Computed values

Task: estimate the r2SCAN meta-GGA result for NaTa3N4 (sodium tantalum nitride) [P-3m1, no. 164].
Answer: shear modulus 119 GPa and Young's modulus 299 GPa